Computed values

Within PBEsol, Si: the Si(001) surface with 2 As, 1 P and 1 H added, structure fa274f is found to have an energy relative to the initial configuration of 1.05 eV.